Compound  Case  Functional  Remark  Core-level Si 2p binding-energy shift (relative to the mean line inside the Si without the defect) [eV]
SiO$_{2}$-covered Si(110)  Si atom (bonded to 4 Si at 2.34 to 2.36 Å; 3.8 Å from the defect's centre; 6.5 Å into the Si from the other interface) at a Si vacancy (charge -1; spin moment 1 μB; 8.6 Å into the Si from the interface) in a stack  PBEsol ΔSCF on HSE06 geometries  atoms' shifts narrowly missed their lab check; one small model of the interface; the mean of any spin-split line; the frozen core made Si's shifts 12% too large in test molecules  -0.38